## orthorhombic O18 Sr5 V6 (space group Cmmm, orthorhombic), ISPIN = 1
DFT-r2SCAN results
formation enthalpy: -2.9 eV per atom

## YBiIn2O6 (space group Pmn21)
r²SCAN+rVV10 results
formation enthalpy: -2.3 eV per atom

## monoclinic Al1 La1 O5 Zr1 (space group C2/c, monoclinic)
DFT-r2SCAN results
formation enthalpy: -3.6 eV per atom

## monoclinic Al1 N1 O2 Si1 (space group Cc, monoclinic)
DFT-r2SCAN results
formation enthalpy: -2.3 eV per atom

## trigonal Al1 Bi2 Nd1 (space group P3, trigonal)
r²SCAN+rVV10 results
formation enthalpy: -0.6 eV per atom

## orthorhombic F7 Fe1 Zr1 (space group Cmme, orthorhombic)
r²SCAN+U+rVV10 results
formation enthalpy: -3.4 eV per atom

## tetragonal F5 Mo1 Zn1 (space group I-4, tetragonal)
r²SCAN+U results
formation enthalpy: -2.6 eV per atom

## triclinic B1 Cr1 F6 (space group P-1, triclinic)
r²SCAN+U results
formation enthalpy: -3.0 eV per atom

## hexagonal Si1 Y2 (space group P-62m, hexagonal)
DFT-r2SCAN results
formation enthalpy: -0.7 eV per atom

## Mg3CdPb2 (space group P-4m2)
DFT-r2SCAN results
formation enthalpy: -0.1 eV per atom

## double perovskite LiNd2OsO6
DFT-HSE06 results
formation enthalpy: -2.5 eV per atom

## tetragonal Co4 Ni5 (space group I4/mmm, tetragonal)
DFT-r2SCAN results
formation enthalpy: 0.0 eV per atom